DFT results

We ran r2SCAN+U on La5NiFe4O15 [#12] and found that its magnetisation μ_0M is 0.23 T and its spin polarisation P(E_F) is 100 %.
We ran r2SCAN on Sc8Zn [I4/mmm] and found that its magnetisation μ_0M is 0.16 T and its spin polarisation P(E_F) is 26 %.
When Cs3NbCl7 [P4/mbm] is calculated with r2SCAN+rVV10, the magnetisation μ_0M is 0.032 T.
We ran r2SCAN on Ti5Co4In [#123] and found that its magnetisation μ_0M is 0.33 T and its spin polarisation P(E_F) is 37 %.
We ran r2SCAN on ZnMn2Se4 [#227] and found that its magnetisation μ_0M is 0.62 T and its spin polarisation P(E_F) is 100 %.
We ran r2SCAN+rVV10 on C10H16N6NiO6 [P21/c] and found that its magnetisation μ_0M is 0.064 T.
We ran r2SCAN on manganese aluminum (MnAl) [#141] and found that its magnetisation μ_0M is 1.26 T and its spin polarisation P(E_F) is -36 %. In the lab, MnAl (L1_0, P4/mmm) shows a saturation magnetisation of 0.704 T (298 K).
When MgNi2O4 [#88] is calculated with r2SCAN+U, the magnetisation μ_0M is 0.34 T.